reduced-density amorphous InGaZnO₄ (ρ = 5.24 g cm⁻³), O atom (bonded to 2 In and 1 Ga; 2.68 Å from the defect) at an O vacancy (charge 0; the missing O was bonded to 2 In and 1 Ga; nearest metals In at 2.4 Å, In at 2.5 Å, Ga at 3.1 Å, Ga at 3.4 Å and In at 3.5 Å) by r²SCAN (remark: such values missed their lab check; a learned potential made the glass) → electric quadrupole coupling constant C_Q of the O-17 nucleus 3.89 MHz, electric field gradient asymmetry parameter 0.72